First-principles data

| Formula | Symmetry | Case | Functional | Remark | Result |
|---|---|---|---|---|---|
| LiLuTe2 | P-3m1 | - | PET-MAD-S 1.6 (machine-learned potential) | - | ΔEf -1.47 eV per atom |
| Ge4SSe2Te | - | sheet | GGA-PBEsol | - | VBM depth below vacuum 4.31 eV |
| β′-MoO3 | - | Lu(Mo) defect (site 1 of 2), 1 in 8 | r²SCAN | - | substitutional energy 2.50 eV |
| PdNi4(100) | C2/m | 3.6 Å film | PBEsol+DMFT | - | calculated band gap 0.00 eV |
| Li3AgF4 | Pm-3m | - | r²SCAN | doubtful: the cell and its end members may not have kept one structure | mixing enthalpy with respect to Fm-3m LiF and Fm-3m AgF 250.7 meV/atom |
| TiTaNi2Si2 | Amm2 | - | PET-OMat-S (machine-learned potential) | - | Hill shear modulus 47.47 GPa; isotropic Young's modulus in the Voigt–Reuss–Hill (VRH) scheme 129.8 GPa; Poisson's ratio νH in the Hill approximation 0.367; longitudinal acoustic velocity (polycrystalline average) 5.276 km s⁻¹; shear sound speed (polycrystalline) 2.417 km s⁻¹; elastic Debye temperature θD 338.9 K |
| YLuO3(10-11) | R-3 | 9.3 Å film | HSE | - | VBM depth below vacuum 5.65 eV |
| Hf2MoPt | Fm-3m | - | HSE | - | DOS within ~0.4 eV of EF 0.287 states/eV per atom |
| Y2Sc4Ge3O2 | I4/mmm | H(i)^{×} defect, 33-atom cell | HISS | - | DOS within ~0.4 eV of EF 0.340 states/eV per atom |
| ScCu9Al2 | C2/m | V(Cu)^{×} defect (7-fold site), 36-atom cell, from the pure elements | r2SCAN+D3(BJ)-ATM | doubtful: it includes the strain energy of another functional's geometry | formation enthalpy 0.52 eV |
| SrTiIr | P4/nmm | (100) surface, 4.3 Å film | GGA-PBEsol | - | DOS within ~0.2 eV of EF 1.057 states/eV per atom |
| CsRbNbVN4 | F-43m | - | PET-OMAD-S (machine-learned potential) | - | Hill shear modulus 30.24 GPa; isotropic Young's modulus in the Voigt–Reuss–Hill (VRH) scheme 82.71 GPa; C11 128.0 GPa; C12 92.25 GPa; C44 43.00 GPa; maximum zone-centre vibrational frequency of the computational cell 1065 cm-1 |
| MoNiCu2 | P4mm | Zn(Ni) defect, 1 in 8 | r²SCAN | - | substitutional energy -0.14 eV |
| Sc4HfN4 | R-3m | - | HSE | - | DOS within ~0.2 eV of EF 0.283 states/eV per atom |
| Zr2O | P42/mnm | (001) surface, 8.1 Å film | HSE | - | calculated band gap 0.00 eV |
| Rb2RhCo2S4 | Fmmm | Pd substituting for Co, 1 in 8 | PBEsol+SOC | - | total magnetic moment per cell 10.99 μ_B; maximum local spin moment 1.093 μ_B; max. abs. orbital moment on a single atom 0.121 μ_B |